Simulation summary

MgCdCr4O8 [F-43m] by r2SCAN+U => main component Vzz of the EFG tensor at Cr -1.74 ×10²¹ V/m², Cr quadrupolar asymmetry parameter ηQ 0.18, magnitude of the Cr quadrupole coupling constant 6.33 MHz, highest pure quadrupole resonance frequency of chromium 3.18 MHz
ZnVO(AsO4) [Pnma] by DFT (r2SCAN) => main component Vzz of the EFG tensor at Zn -9.11 ×10²¹ V/m², Zn quadrupolar asymmetry parameter ηQ 0.01, magnitude of the Zn quadrupole coupling constant 26.9 MHz, highest pure quadrupole resonance frequency of zinc 8.06 MHz, main component Vzz of the EFG tensor at V 8.68 ×10²¹ V/m², V quadrupolar asymmetry parameter ηQ 0.19
BiCdO2I [P2_1/m, No. 11] by r2SCAN+rVV10 => main component Vzz of the EFG tensor at Bi -35.8 ×10²¹ V/m², Bi quadrupolar asymmetry parameter ηQ 0.55, magnitude of the Bi quadrupole coupling constant 366 MHz, highest pure quadrupole resonance frequency of bismuth 59.5 MHz, main component Vzz of the EFG tensor at Cd 9.77 ×10²¹ V/m², Cd quadrupolar asymmetry parameter ηQ 0.25
EuFe2Cl8 [P2/c] by r2SCAN+U+rVV10 => main component Vzz of the EFG tensor at Eu 3.75 ×10²¹ V/m², Eu quadrupolar asymmetry parameter ηQ 0.24, magnitude of the Eu quadrupole coupling constant 82.0 MHz, highest pure quadrupole resonance frequency of europium 24.3 MHz, main component Vzz of the EFG tensor at Fe -1.38 ×10²¹ V/m², Fe quadrupolar asymmetry parameter ηQ 0.63